{"compound": "an extra Al atom in hydrogenated amorphous silicon carbonitride (SiCN:H) with 39% H", "system": "charge +2, Fermi level at mid-gap, mean over cells' lowest sites", "method": "DD-PBE0 on r2SCAN geometries", "remark": "not checked against measurements; the glass is a bond-switching model; charge or spin leaves the guest in some cells; an electronic state is unsure; the glass settled further in some cells", "solution energy relative to a free Al atom [eV]": -0.68}
{"compound": "HfN (hafnium nitride)", "space_group": "Fm-3m", "system": "silicon at an interstitial site", "method": "RPBE on r2SCAN geometries", "remark": "not checked against measurements; it pushes an atom of N off its site", "dissolution energy of Si, referenced to bulk Si [eV]": 6.89}
{"compound": "TiB2 (titanium diboride)", "space_group": "P6/mmm", "system": "silicon replacing boron", "method": "RPBE on r2SCAN geometries", "remark": "not checked against measurements; may not be converged with the cell's size", "dissolution energy of Si with elemental bulk Si and B as reference states [eV]": 3.02}
{"compound": "amorphous-phase Nb2O5", "system": "one Ar atom, at the minimum-energy site of one simulation cell, centre 2.72 Å from the closest atom of the guest-free glass, closest contact Ar···O = 2.87 Å", "method": "r2SCAN+rVV10", "remark": "not checked against measurements; a learned potential made the glass", "incorporation energy relative to the isolated gas species (negative if bound) [eV]": 0.07, "ZPE term in the dissolution energy [eV]": 0.02}
{"compound": "Ru dissolved interstitially in amorphous silicon nitride SiN:H with 20% H", "system": "total charge +2, EF halfway between the band edges, sample mean over cells with the metal at each cell's lowest-energy site", "method": "DD-PBE0 on r2SCAN geometries", "remark": "not checked against measurements; the glass is a bond-switching model; the glass settled further in some cells", "solution energy relative to a free Ru atom [eV]": -1.89}
{"compound": "an extra Ru atom in amorphous Hf2Si2O5N2", "system": "charge -1, Fermi level at mid-gap, mean over cells' lowest sites", "method": "r2SCAN meta-GGA", "remark": "not checked against measurements; a learned potential made the glass", "E_sol (ref. bulk Ru) [eV]": 3.37, "solution energy relative to a free Ru atom [eV]": -2.90}
{"compound": "interstitial gallium impurity in amorphous hydrogenated carbon (a-C:H, 36% H)", "system": "charge state 0, averaged over the lowest-energy site in each cell", "method": "DD-PBE0 on r2SCAN geometries", "remark": "not checked against measurements; the glass is a bond-switching model; charge or spin leaves the guest in some cells; the glass settled further in some cells", "solution energy relative to a free Ga atom [eV]": -0.55}
{"compound": "amorphous Ti47N33O20 with one added W atom", "system": "atom relaxed after insertion at the largest voids, unweighted mean over sites", "method": "r2SCAN meta-GGA", "remark": "not checked against measurements; a learned potential made the glass", "E_sol (ref. bulk W) [eV]": 2.53}